SevenNet-0 (machine-learned potential) predicts that orthorhombic Pt$_2$FePd (space group Imm2, no. 44) has a lowest optical phonon at the zone centre (negative if imaginary) of -62.28 cm⁻¹.
DFT-PBEsol gives CrAs2 (space group P-6m2) (remark: without LO-TO splitting) a highest zone-center phonon of 349 cm⁻¹.
DFT-HSE06 predicts that WMo2Se2Te4 (space group P3m1) has a computed band gap of 0.92 eV.
Measurements on unstrained HgTe (F-43m) find a refractive index of 3.7. HSE03 gives cinnabar HgTe (uniaxial strain ∥ [0001]: -2.4%) an onset of strong absorption (10 per μm) of 2.108 eV, a reflectance at 589 nm of 45.34 %, a refractive index at 589 nm of 5.081, an extinction coefficient at 589 nm of 0.448, a refractive index at 193 nm of 1.120 and an extinction coefficient at 193 nm of 1.649.
DFT-r2SCAN gives tetragonal BaCu$_6$As$_2$ (space group P4/mmm, no. 123) a density of states within about 0.2 eV of the Fermi level of 0.291 states/eV per atom.
rev-vdW-DF2 predicts that monoclinic WOCl$_2$ (space group C2/m, no. 12) has a volume of 19.1 Å³ per atom.
PET-OMat-S (machine-learned potential) gives monoclinic CoPtAl$_2$ (space group P2$_1$, no. 4) a volume of 13.6 Å³ per atom.
DFT-r2SCAN predicts that tetragonal LiZrPdAl (space group P4/nmm, no. 129) has a density of 5.916 g/cm³ and a mean distance to the nearest neighbour of 2.761 Å.
r2SCAN+rVV10 gives hexagonal Hf$_3$RhFe$_2$Al$_3$ (space group P$\bar{6}$2m, no. 189) a computed band gap of 0.00 eV.
GW (G₀W₀@HSE06) predicts that MgBeZn4S6 (space group Cm) has a computed band gap of 4.52 eV.
PET-OMat-S (machine-learned potential) gives Au5Ag4Sb (space group P3m1) (at 16 GPa) a volume of 18.5 Å³ per atom.
DFT-r2SCAN gives tetragonal ScCu$_4$As$_2$ (space group P4$_2$/mnm, no. 136) a volume of 14.5 Å³ per atom.
DFT-PBEsol predicts that orthorhombic Ag$_2$Te$_2$O$_7$ (space group Imma, no. 74) (-1.5% (001) biaxial strain) has a volume of 12.7 Å³ per atom.
DFT-HSE06 predicts that monoclinic Ag$_2$CdSiTe$_4$ (space group C2, no. 5) has a computed band gap of 1.44 eV.
TM predicts that monoclinic NaGaP (space group C2/m, no. 12) (remark: doubtful: it includes the strain energy of another functional's geometry) has a formation energy of -0.38 eV per atom.
DFT-HSE06 predicts that rhombohedral Sc$_2$AsS (space group R$\bar{3}$m, no. 166) has a density of states within about 0.2 eV of the Fermi level of 0.299 states/eV per atom and a mean Fermi velocity of 7.604 10⁵ m/s.
DFT-r2SCAN gives trigonal CoNi$_2$CuSn$_4$ (space group P3m1, no. 156) a formation energy of -0.06 eV per atom.
MS-PBEl gives tetragonal VNi$_2$Al (space group P4/mmm, no. 123) (-1% (001) biaxial strain) a volume of 11.7 Å³ per atom.
DFT-PBEsol gives monoclinic Cr$_2$Cu$_2$SbS$_6$ (space group C2/m, no. 12) (uud state) a density of states within about 0.4 eV of the Fermi level of 0.194 states/eV per atom, a spin polarisation near the Fermi level of 9.72 %, a largest spin moment on one atom of 2.427 μB and an energy relative to the parallel start of 123.9 meV per Cr atom.
DFT-r2SCAN gives tetragonal TaW$_2$Mo$_3$ (space group I4/mmm, no. 139) a formation energy of -0.11 eV per atom.
r2SCAN+D3(BJ) predicts that rhombohedral C$_3$H$_{12}$AlN (space group R3m, no. 160) (+3.6% (11$\bar{2}$0) biaxial strain) has an electron effective mass of 1.49 electron masses.
DFT-PBEsol gives tetragonal NaBiS$_2$ (space group I4$_1$/amd, no. 141) (uniaxial strain ∥ [110]: +1%) a lattice constant a of 5.637 Å, a lattice constant c of 11.61 Å, a density of 5.333 g/cm³, a mean distance to the nearest neighbour of 2.802 Å, a shortest distance from S to its first shell of neighbours of 2.796 Å and a longest distance from S to its first shell of neighbours of 3.008 Å.
Experiment gives BaMgF4 (orthorhombic, Cmc21) a shear modulus of 33.18 GPa (293 K, Hill average of single-crystal constants, ultrasonic pulse), a Poisson's ratio of 0.269 (293 K, Hill average of measured single-crystal constants, ultrasonic pulse), a longitudinal speed of sound of 4.807 km/s (293 K, Hill average of single-crystal constants, ultrasonic pulse) and a transverse speed of sound of 2.704 km/s (293 K, Hill average of measured single-crystal constants, ultrasonic pulse). DFT-PBEsol predicts that BaMgF4 (space group Cmcm) has a shear modulus (Hill average) of 32.08 GPa, a Young's modulus (Hill average) of 80.47 GPa, a Poisson's ratio (Hill average) of 0.254, a longitudinal speed of sound in a polycrystal of 4.588 km/s and a transverse speed of sound in a polycrystal of 2.633 km/s.
PET-MAD-S 1.6 (machine-learned potential) gives orthorhombic Ag$_2$SiTe$_3$ (space group Imm2, no. 44) (uniaxial strain ∥ [100]: -0.75%) an energy relative to the unstrained cell of 0.252 meV/atom and a uniaxial stress, positive in tension of -0.279 GPa.